First-principles data

gas-phase AlF(NH$_{2}$) fragmentation yielding AlF and NH$_{2}$; r2SCAN-D4//ωB97X-D3(BJ) (remark: not checked against measurements); bond strength (BDE, 0 K) 2.52 eV
gaseous WF3(NH2), name: amidotrifluorotungsten; CCSD(T)//ωB97X-D3(BJ) (remark: not checked against measurements); ionization energy without geometry relaxation 8.98 eV; adiabatic ionisation energy 7.90 eV; vertical electron affinity (VEA) 1.05 eV; adiabatic electron affinity (AEA) 1.41 eV; vertical detachment energy of the anion 1.80 eV
a-InGaZnO$_{4}$ cooled at a rate of 3 × 10¹² K/s, O atom (neighbours Ga at 1.85 Å (which has 4 O), Ga at 1.88 Å (4 O), Ga at 1.89 Å (4 O)), defect-free, melt-quenched sample 5; LAK ΔSCF on r2SCAN geometries (remark: not checked against measurements; a learned potential made the glass); oxygen 1s core-level binding energy minus its mean value in the film without defects 0.58 eV
monoclinic (P21/c) HfO2 with Ce on 6.25% of the cation sites, clamped to the polar phase's (111) plane at +1% biaxial strain, in its own lowest orientation, one quasi-random Hf30Ce2O64 cell; HSE06 on r2SCAN+rVV10 geometries (remark: not checked against measurements; the monoclinic phase is strongly distorted); total energy relative to the ferroelectric orthorhombic (Pca2_1) film 16.2 meV per formula unit
Pb single atom + 2 V_S2 (adjacent columns) in free-standing 1H-WS$_{2}$ monolayer, transition state for permeation through the layer; r2SCAN+rVV10; atom–sheet distance, measured from the sheet's mid-plane 0.00 Å; Q$_{B}$(Pb) -0.18 e; local magnetic moment on the Pb atom from Hirshfeld partitioning 0.00 μB; M$_{tot}$ 0 μB; r$_{min}$(Pb–W) 2.50 Å; sheet deformation energy 5.23 eV
C dangling bond (backed by three Si, a C adatom on the hollow site) near the interface of SiO2 on the polar faces of 4H-SiC (model 3), 0.4 Å into a-SiO$_{2}$ from interface 1, SiO$_{2}$/4H-SiC(0001) (Si face); HISS (remark: one site in one model; the same calculation in HSE06 missed its lab check); U_eff (q = 0) 2.29 eV
tetragonal (P42/nmc) Hf0.5Zr0.5O2 with Ge on 6.25% of the cation sites, clamped to the polar phase's (111) plane at +3% biaxial strain, in its own lowest orientation, one quasi-random Hf15Zr15Ge2O64 cell; DFT-r2SCAN (remark: the same calculation in r2SCAN+rVV10 missed its lab check; the tetragonal cell is distorted, and is tetragonal only on average); ε$_{r}$^S (static, mean) 34.3; strain-clamped static relative permittivity normal to the film, c axis at about 55° to the normal 25.7; lowest principal static dielectric constant at constant strain 20.1; intermediate principal static dielectric constant (strain-clamped) 28.6; highest principal static relative permittivity at constant strain 54.2
OH⁻ + Ru DEA channel of gaseous Ru(OH); CCSD(T)//ωB97X-D3(BJ) (remark: not checked against measurements; an atom's spin-orbit lowering may be too small); thermochemical reaction threshold ΔE(0 K) 1.48 eV
heavily doped InAs (F-43m) with 3.7% substitution of In by Be ([Be] = 6.6×10²⁰ cm⁻³), periodic impurity array (q = 0), undoped r2SCAN+rVV10 latt. params., w/o SOC; HSE06 on r2SCAN geometries (remark: this method missed its lab check); theoretical change in E$_{g}$ with doping (host-like valence edge to host-like conduction edge) 0.018 eV
W(110) with 5.3 Cl per nm² on its terrace, etch step *WO2 + *Cl → WO2Cl(g) (the W is an adatom, and takes Cl from the terrace), 1.13 nm² cell; RPBE//r2SCAN+rVV10 (remark: not checked against measurements; the open-shell product is less sure); effective activation energy E$_{a}$,eff (largest uphill climb from any state to a later one, desorption included) 3.32 eV
amorphous In-Ga-Zn oxide (In:Ga:Zn = 1:3:6), O atom (bonded to 1 In, 1 Ga and 1 Zn; 2.90 Å from the defect) at interstitial H (charge -1; as H on metal; nearest metals Ga at 1.6 Å, Zn at 1.9 Å, Ga at 2.5 Å, Zn at 3.2 Å and Zn at 3.5 Å); DFT-r2SCAN (remark: such values missed their lab check; a learned potential made the glass; usually not the lowest form at this charge); ¹⁷O quadrupolar coupling constant C_Q 4.36 MHz; EFG asymmetry parameter η 0.56
clean Ru(0001) surface, C atom (bonded to 2 O and C) of intact adsorbed tBuCOOH, adsorbed at an areal density of 0.99/nm²; r2SCAN ΔSCF on r2SCAN+rVV10 geometries (remark: not checked against measurements); core-level C 1s binding-energy shift (relative to C bonded to 2 O and C in gaseous tBuCOOH, after adding the adsorbate-free surface's work function) -2.14 eV; initial-state part of the C 1s shift (relative to C bonded to 2 O and C in gaseous tBuCOOH, after adding the adsorbate-free surface's work function) 1.64 eV; final-state (screening) part of the C 1s shift (relative to C bonded to 2 O and C in gaseous tBuCOOH, after adding the adsorbate-free surface's work function) -3.78 eV
polar orthorhombic (Pca21) Hf0.5Zr0.5O2 with La on 12.5% of the cation sites, Ge on 6.25% of the cation sites and compensating vacancies on 3.12% of the O sites, stress-free, one quasi-random Hf13Zr13La4Ge2O62 cell, single domain, axis 1 the long one and 3 along the polarization as counted from fluorite; DFT-r2SCAN (remark: not checked against measurements); piezoelectric strain constant d$_{33}$ -1.1 pm/V; piezoelectric strain constant d$_{31}$ -1.1 pm/V; piezoelectric strain constant d$_{32}$ -0.6 pm/V; piezoelectric strain constant d$_{15}$ 8.0 pm/V; piezoelectric strain constant d$_{24}$ 25.0 pm/V; effective piezoelectric coefficient d33,f of a clamped film along c -1.69 pm/V
reaction Al(CH3CH(CH2)CH3)3Br* + TiBr3* → Al(CH3CH(CH2)CH3)2Br* + Ti(CH3CH(CH2)CH3)Br3* on Al-terminated γ-TiAl(110); harmonic transition-state theory on rev-vdW-DF2 (remark: this method missed its lab check on barriers); log₁₀(k$_{1}$/s⁻¹), forward step, per site with θ = 1 for each adsorbed reactant, T = 200 °C 4.0; log₁₀(k$_{1}$/s⁻¹), forward step, per site with θ = 1 for each adsorbed reactant, T = 300 °C 5.4; log₁₀(k$_{1}$/s⁻¹), forward step, per site with θ = 1 for each adsorbed reactant, T = 400 °C 6.4; common logarithm of the rate constant of the back reaction in s⁻¹ per site, at 300 °C and unit coverages 2.2
the gas-phase dissociation SiMeF⁻ → SiMe + F⁻; ωB97M-V//ωB97X-D3(BJ) (remark: not checked against measurements); fragmentation energy at 0 K 3.32 eV
the reaction Si3H8* → SiH3SiH2* + SiH3* on Co/Si-terminated CoSi2(110); optB88-vdW//rev-vdW-DF2 (remark: the same calculation in rev-vdW-DF2 missed its lab check; a lower path, on which other bonds change too, may exist; it probably has a faster way to split; only an estimate, as no saddle converged; a reactant or product has no intact minimum); transition-state energy referenced to the vapour-phase reactant -0.37 eV
amorphous AlF3, reaction Al(CH3)* + F* + Al(CH3)3(g) → Al(CH3)2* + AlF(CH3)2(g) at a top Al atom (originally bonded to 5 F), 1.39 nm² cell; r2SCAN+rVV10 (remark: not checked against measurements; a state may be metastable; one site of one small amorphous model); ligand uptake energy (negative = exothermic) 0.88 eV
argutite (GeO$_{2}$), Cu$_{Ge}$, charge -1, spin 1, about D2h symmetry, nucleus: O with 2 Ge at 1.84 to 1.86 Å and 1 Cu at 1.94 Å, 1.94 Å from the atom with the most spin, mean of 4 alike; r2SCAN on HSE06 geometries (remark: in a test radical the isotropic part was over 25% off the all-electron value); isotropic hyperfine interaction with the oxygen-17 nucleus -34.7 MHz; ¹⁷O anisotropic hfi parameter (A∥ − a)/2 -12.6 MHz
aqueous Si(OH)2-NH in the ring Si(OH)2NH(SiH2NH), before any attack on the bond shown by the dash; B3LYP-D4/C-PCM; distance between the central Si and the leaving N 1.721 Å
tetragonal (P42/nmc) Hf0.5Zr0.5O2 with Ga on 12.5% of the cation sites and compensating vacancies on 3.12% of the O sites, clamped to the polar phase's (001) plane at -2% biaxial strain, in its own lowest orientation, one quasi-random Hf14Zr14Ga4O62 cell; r2SCAN+rVV10 (remark: not checked against measurements; the tetragonal cell is distorted, and is tetragonal only on average); smallest pseudocubic lattice constant 4.915 Å; b$_{pc}$ (a$_{pc}$ ≤ b$_{pc}$ ≤ c$_{pc}$) 5.115 Å; longest edge of the pseudocubic cell 5.146 Å
monoclinic HfO$_{2}$ (P2$_{1}$/c), N$_{O}$-H$_{i}$ associate, charge +1, spin 1/2, on the O site with 3 Hf at a mean 2.08 Å, about C1 symmetry, nucleus: O with 4 Hf at 2.15 to 2.29 Å, 2.57 Å from the atom with the most spin; PBEsol on HSE06 geometries (remark: this charge is never the stable one); isotropic hyperfine interaction with the oxygen-17 nucleus -5.51 MHz; ¹⁷O anisotropic hfi parameter (A∥ − a)/2 -7.23 MHz; eQV_zz/h at the ¹⁷O nucleus -0.54 MHz; ∫(ρ↑ − ρ↓) dV over the atom's Voronoi cell 0.044 electrons
a-InGaZnO (In:Ga:Zn = 4:1:1), In atom (bonded to 5 O; 3.89 Å from the defect) at an O vacancy (charge 0; the missing O was bonded to 1 In, 1 Ga and 2 Zn; nearest metals Ga at 1.6 Å, In at 1.7 Å, Zn at 2.4 Å, Zn at 2.5 Å and Zn at 3.5 Å); HSE06 on r2SCAN geometries (remark: such values missed their lab check, which had only other elements; a learned potential made the glass; the sign means little, as η is near 1); ¹¹⁵In nuclear quadrupole coupling constant (C_Q) -250 MHz
monoclinic O$_{2}$Zr (P2$_{1}$/c), Ru$_{Zr}$, growth conditions chosen to minimise the dopant's formation energy, chemical potentials of 0 eV (Ru) and -7.65 eV (Zr) referenced to the elements; r2SCAN with HSE06 band edges (remark: not checked against measurements); formation energy at the VBM for charge state -3 13.03 eV; formation energy with the Fermi level at midgap 1.45 eV
hydrogenated amorphous silicon carbide (SiC:H) with 42% H (modelled as Si40C44H60), reaction Si-CH3 + H2 → Si-H + CH4 of one molecule with one Si-CH3 bond, at one 1.88 Å bond picked as typical, with the attacked Si bonded to 4 C, and the leaving C to 3 H and 1 Si at angles of 109°, 112° and 113° to the bond, before the molecule comes; r2SCAN+rVV10 (remark: the glass is a bond-switching model); attacked-Si Bader charge 2.74 e; q$_{Bader}$(leaving C) -0.73 e